{"compound": "interstitial O in a stack of monoclinic HfO2(001) between TaC(001) electrodes", "system": "2.1 Å from the electrode's outer plane at interface 2, 7.5×10¹³ per cm²", "method": "r2SCAN", "remark": "one site in one model", "number of Bader electrons that the electrode gains from the defect": -0.70, "length of the O atom's shortest bond, to Hf [Å]": 1.94, "Bader charge of the O atom [e]": -1.32}
{"compound": "HfO2", "space_group": "P21/c", "system": "baddeleyite structure, axes a < b < c, β = 100°, in compression along [100], other stresses relaxed", "method": "HSE06 on r2SCAN geometries", "remark": "on a coarse k-mesh that may miss the band edges", "band gap (at r2SCAN's highest stress) [eV]": 4.94}
{"compound": "the product complex of the gas-phase ligand exchange Sc(N(CH3)2)3 + AlH3 → ScH(N(CH3)2)2 + AlH2(N(CH3)2)", "system": "singlet", "method": "ωB97X-D3(BJ)", "Sc-N distance (bond that the reaction breaks) [Å]": 2.18, "Sc-N Mayer bond order (bond that the reaction breaks)": 0.48, "Al-H distance (bond that the reaction breaks) [Å]": 4.38, "Al-H Mayer bond order (bond that the reaction breaks)": 0.00, "Sc-H distance (bond that the reaction forms) [Å]": 1.86, "Sc-H Mayer bond order (bond that the reaction forms)": 0.99}
{"compound": "amorphous In-Ga-Zn oxide (In:Ga:Zn = 4:2:3)", "system": "Ga atom (bonded to 4 O at 1.85 to 1.87 Å), defect-free, quenched sample 4", "method": "r2SCAN with semicore states", "remark": "such values missed their lab check; a learned potential made the glass", "quadrupole coupling C_Q of ⁷¹Ga [MHz]": 43.7}
{"compound": "hydrogenated amorphous SiCN with 39 atomic percent hydrogen (simulated as Si36N22C28H54)", "system": "reaction Si-N + H2 → Si-H + H-N of one molecule with one Si-N bond, local environment of one bond selected as typical: 1.73 Å long, 2 N and 2 C on the attacked Si, 1 H and 2 Si on the outgoing N, whose other bonds lie at 121° and 123° to it", "method": "transition-state theory on r2SCAN+rVV10", "remark": "not checked against measurements; the glass is a bond-switching model; no tunnelling or back reaction", "log10 of the prefactor in s⁻¹ (including the zero-point term, 900 °C)": 10.5}
{"compound": "aqueous cleavage of the Si-Si bond of SiH3-SiH3 (a cluster model of silicon) by water (helped by F⁻)", "system": "direct reaction in 1 M etchant without forming an adduct, 3 extra explicit solvent waters", "method": "ωB97M-V/C-PCM//B3LYP-D4", "remark": "this method missed its lab check; no saddle was found, so a constrained structure stands in for it", "Gibbs energy of the first transition state relative to the separated reactants (Si-O forms, Si-Si breaks and H transfer, 25 °C) [kJ/mol]": 98.1}
{"compound": "non-crystalline InGaZnO4 formed by cooling at 3 kelvin per picosecond", "system": "O atom (bonded to 1 In, 2 Ga and 1 Zn; to 1 In, 1 Ga and 1 Zn without the defect; 3.26 Å from the defect) at interstitial H (charge -1; as a hydroxyl; nearest metals Ga at 2.4 Å, In at 2.7 Å, Ga at 2.7 Å, In at 2.9 Å and Ga at 3.2 Å)", "method": "LAK on r2SCAN geometries", "remark": "such values missed their lab check; a learned potential made the glass; it may ionize in a larger cell; metals trap two of the electrons, and in HSE06 such forms are almost never as stable as charge +1", "quadrupole coupling C_Q of ¹⁷O [MHz]": -3.53}
{"compound": "Ir(111)-(2×2)-O (θ = 1/4, fcc sites)", "system": "C atom (bonded to N and 2 C; C-N 1.35 Å, C-C 1.39 to 1.41 Å) of intact adsorbed benzotriazole, surface coverage 0.98 nm⁻²", "method": "RPBE ΔSCF on r2SCAN+rVV10 geometries", "remark": "its lab check passed, but had no case like this", "core-level C 1s binding energy (from the Fermi level, calibrated to one measured line) [eV]": 285.75}
{"compound": "SiO2/Si(001) interface", "system": "O atom (bonded to 2 Si at 1.60 to 1.62 Å with an angle of 143°; 3.8 Å from the defect's centre; 0.1 Å into the Si from the interface) at N on Si's site with added H (charge 0; 3.5 Å into the Si from the interface) in a stack", "method": "HSE06 ΔSCF", "remark": "atoms' shifts narrowly missed their lab check; one small model of the interface; includes this model's interface dipole", "core-level O 1s binding-energy shift (relative to the mean line inside the amorphous SiO2 without the defect) [eV]": -1.03}
{"compound": "CuAl2", "space_group": "I4/mcm", "system": "free-standing 0.8 nm thick (100) film, 8 atomic layers, both faces Al-terminated and cut 1.09 Å above the next Al layer, 300 K, current along [001]", "method": "RPBE on rescaled r2SCAN geometries", "remark": "not checked against measurements", "ballistic conductance per width [G₀/nm]": 8.36, "ballistic conductance per cross-sectional area [×10¹⁵ S/m²]": 0.794, "ratio to the bulk's ballistic conductance per area": 0.703, "ratio to the bulk's conductivity (at the same constant relaxation time)": 0.743}
{"compound": "the gas-phase reaction InBr3(NH3) → InBr3 + NH3", "method": "a collision-limit estimate on r2SCAN-D4//PBE0-D3(BJ)", "remark": "not checked against measurements", "log10 of an upper bound on the high-pressure rate constant in s⁻¹ (200 °C)": 4.7, "log10 of an upper bound on the high-pressure rate constant in s⁻¹ (300 °C)": 6.8, "log10 of an upper bound on the high-pressure rate constant in s⁻¹ (400 °C)": 8.3}
{"compound": "bare TiN(100)", "system": "reaction Mo(NtBu)2(NMe2)2 → C12H29MoN4* + H* (by C-H scission, with the H going to the surface's N; Mo(NtBu)2(NMe2)2 = bis(tert-butylimido)bis(dimethylamido)molybdenum), 1.78 nm² cell", "method": "rev-vdW-DF2//r2SCAN+rVV10", "remark": "r2SCAN+rVV10 missed its lab check on barriers; other bonds change too", "activation barrier (from the adsorbed state) [eV]": 1.84, "transition-state energy (relative to the separated reactants) [eV]": -1.67}
{"compound": "gaseous TaF5(OMe2)", "system": "name: (dimethyl ether)pentafluorotantalum", "method": "ωB97M-V//ωB97X-D3(BJ)", "Ta 5d share of the extra electron's orbital in the relaxed anion [%]": 73, "F 2p share of the extra electron's orbital in the relaxed anion [%]": 18, "share of the extra electron's orbital in the relaxed anion that lies outside the free atoms' occupied shells [%]": 9, "root-mean-square radius of the extra electron's orbital in the relaxed anion [Å]": 1.4}
{"compound": "Si(100)-(2×1):H with one H per dimer atom", "system": "bis(2,4-dimethylpentadienyl)ruthenium adsorbed, 1.18 nm² supercell", "method": "r2SCAN+rVV10", "remark": "crowded by its periodic images", "change in the cell's dipole moment on adsorption (positive if its positive end points outward) [e Å]": 0.31, "zero-point correction to the adsorption energy [eV]": 0.00, "harmonic entropy of adsorption (250 °C, 1 bar) [J/(mol K)]": -182}
{"compound": "gas-phase dissociative electron attachment e⁻ + SiMe2(OiPr) → SiMe(OiPr)⁻ + CH3", "method": "PBE0-D3(BJ)//ωB97X-D3(BJ)", "remark": "not checked against measurements", "thermochemical threshold energy at 0 K [eV]": 2.10}
{"compound": "hexagonal ZrP", "space_group": "P63/mmc", "system": "r2SCAN structure", "method": "PBEsol", "ballistic conductance per area (across the (0001) plane) [×10¹⁵ S/m²]": 0.228, "ballistic conductance per area (across the (10-10) plane) [×10¹⁵ S/m²]": 0.308, "ballistic conductance per area (across the (11-20) plane) [×10¹⁵ S/m²]": 0.314, "ballistic conductance per area (across the (10-11) plane) [×10¹⁵ S/m²]": 0.304}
{"compound": "corundum (alumina)", "system": "C replacing O, charge state -1, 1 unpaired electron, free-carrier scattering neglected, defect concentration 1×10²⁰ cm⁻³, directionally averaged", "method": "HSE06 (partly with r2SCAN force constants) + T-matrix and Boltzmann transport", "remark": "the same calculation in r2SCAN missed its lab check on dopants that give free carriers; the defect's scattering is probably a little low; leaves out scattering by the defect's spin or reorientation", "lattice thermal conductivity at 300 K (free paths limited by boundaries to 20 nm) [W/(m K)]": 11.9, "lattice thermal conductivity at 300 K (free paths limited by boundaries to 100 nm) [W/(m K)]": 19.9, "lattice thermal conductivity at 300 K (free paths limited by boundaries to 1000 nm) [W/(m K)]": 29.4}
{"compound": "wurtzite AlN co-doped with Zn on 8.33% of cation sites and O on 8.33% of anion sites", "system": "cell and ions relaxed to zero stress, one Al44Zn4N44O4 SQS cell, single ferroelectric domain", "method": "LDA", "remark": "the same calculation in r2SCAN+rVV10 missed its lab check", "piezoelectric constant d33 [pm/V]": 5.9, "piezoelectric constant d31 [pm/V]": -2.5, "piezoelectric constant d15 [pm/V]": -3.4, "piezoelectric constant d33,f of a clamped film (along c) [pm/V]": 4.39}
{"compound": "α-cristobalite SiO2(101) surface with a single-silanol density of 4.9 nm⁻²", "system": "reaction O-SiH(NMe2)2* + O → O-Si(NMe2)2* + OH (hydrogen abstraction by a radical; following O-H* + SiH(NMe2)3 → O-SiH(NMe2)2* + HNMe2; the grafted Si is bonded to one O of the surface), 1.63 nm² surface cell", "method": "RPBE//r2SCAN+rVV10", "remark": "not checked against measurements", "reaction energy (from the separated reactants to the separated products, at the best site found) [eV]": -0.67}
{"compound": "the reaction CH2CCHC* + O* → CHCCHC* + OH* on Ru(0001)", "method": "rev-vdW-DF2", "C-H distance in the transition state (breaking bond) [Å]": 1.47, "H-O distance in the transition state (forming bond) [Å]": 1.30, "magnitude of the transition state's imaginary frequency (rigid slab) [cm-1]": 1581, "net Bader charge on the adsorbate in the transition state [e]": -1.56, "zero-point correction to the forward barrier [eV]": -0.16}
{"compound": "isolated system of one neutral calcium atom and one neutral barium atom", "system": "lowest-energy electronic solution found, head-on encounter, energy as ECM", "method": "scalar-relativistic LDA", "remark": "not checked against measurements; the basis may hold a barely bound electron too tightly", "distance of closest approach (at 1000 eV) [Å]": 0.608}
{"compound": "amorphous Si3N4, surface groups: 4.3 NH2/nm² + 4.3 NH/nm²", "system": "reaction N-H* + HfCl4 → N-HfCl3* + HCl at a full inhibitor layer of butylamine (bound by BuNH2 → C4H11N*; 1.7 per nm²), less one molecule per cell,, at a gas pressure of 10 Pa, in a 1.16 nm² simulation cell", "method": "transition-state theory on optB88-vdW//r2SCAN+rVV10", "remark": "not checked against measurements; from a constrained structure, not a true saddle; its edge-sharing tetrahedra may be unusually reactive; one patch of a glass that a learned potential made; the products lie above the transition state; the slab has a lower form; with estimated vibrations", "Arrhenius activation energy of the reaction from the adsorbed state (250 °C) [eV]": 1.04, "log10 of the rate constant of the reaction from the adsorbed state in s⁻¹ (250 °C)": 3.1, "log10 of the reaction probability per collision (250 °C)": 0.0}
{"compound": "an O vacancy near the interface of amorphous Al2O3 on amorphous In3GaZn2O8", "system": "1.4 Å into the amorphous Al2O3 from interface 2, total charge +1, reaction: H in the O vacancy → the vacancy + H on a nearby anion", "method": "r2SCAN + transition-state theory with a kT/h prefactor", "remark": "one path at one site in one model; not checked against measurements", "log10 of the zero-point-corrected forward rate per second (at 125 °C)": -12.0, "log10 of the zero-point-corrected forward rate per second (at 400 °C)": -1.6}
{"compound": "cubic Cu (copper)", "space_group": "Fm-3m", "system": "N-P pair (interstitial N and P on Cu's site), separated by 4.02 Å, 1 host atom adjacent to both, 6 Cu around N, 108-site supercell", "method": "r2SCAN", "change in the relaxation volume on pairing [Å³]": -0.3, "largest displacement of a host atom [Å]": 0.16, "Bader charge of N [e]": -1.21, "shortest N-Cu distance [Å]": 1.91, "Bader charge of P [e]": -0.57, "shortest P-Cu distance [Å]": 2.42}